DFT results

ZnGa2O4 (R-3)
functional: DFT-r2SCAN
E_f: -1.96 eV/atom

Nb4MoSb4 (#87)
functional: DFT-r2SCAN
E_f: -0.30 eV/atom

gamma-GaSe
functional: vdW-DF3-opt2
E_f: -0.56 eV/atom
lab value: GaSe (phase not stated): formation enthalpy = -158.99 kJ/mol (298 K)

Ba4Cu (#64)
functional: optB86b-vdW
E_f: 0.01 eV/atom

Mn5Ga2Si (#63)
functional: DFT-r2SCAN
E_f: -0.23 eV/atom

Y2Zr2N3 (C2/m)
functional: DFT-r2SCAN
E_f: -1.63 eV/atom

Mn3As2 (C2/m)
functional: DFT-r2SCAN
E_f: -0.40 eV/atom

TiNbC (#156)
functional: DFT-r2SCAN
E_f: -0.63 eV/atom

Cd31RuSe32 (#1)
functional: DFT-r2SCAN
E_f: -0.64 eV/atom

Zr3SnN (Cmcm)
functional: DFT-r2SCAN
E_f: -1.14 eV/atom

InSbSe (#12)
functional: r2SCAN+rVV10
E_f: -0.41 eV/atom

Ba3Hf2O7 (#139)
functional: DFT-r2SCAN
E_f: -3.52 eV/atom